At the DFT-r2SCAN level, the (010) surface of La3Ir3Ga2 (space group Cmcm) (11.8 Å film) shows a surface energy γ of 0.89 J/m2.

According to DFT (LDA), V3Mo3Sb2(10-10) surface (space group R32) (6.1 Å film) (remark: doubtful: it includes the strain energy of another functional's geometry) has a surface energy γ of 2.49 J/m2.

At the DFT-PBEsol level, V5WRu4(110) surface (space group P4/mmm) (6.3 Å film) shows a surface energy γ of 2.87 J/m2.

According to r2SCAN+SOC, Ta3Ru4Al(110) surface (space group P4/mmm) (8.6 Å film) (remark: doubtful: it includes the strain energy of another functional's geometry) has a surface energy γ of 2.46 J/m2.

According to r2SCAN+D3(BJ)-ATM, the (100) surface of Ca2MgSe3 (space group Immm) (6.1 Å film) has a surface energy γ of 1.09 J/m2.

According to DFT-r2SCAN, Ti8Ir2Ga(110) surface (space group C2/m) (8.2 Å film) has a surface energy γ of 2.08 J/m2.

At the optB88-vdW level, the (100) surface of LiInS2 (space group Pna21) (3.4 Å film) (remark: doubtful: it includes the strain energy of another functional's geometry) shows a surface energy γ of 0.51 J/m2.

According to DFT-PBEsol, Pt2PdB(100) surface (space group Cmcm) (6.7 Å film) has a surface energy γ of 1.78 J/m2.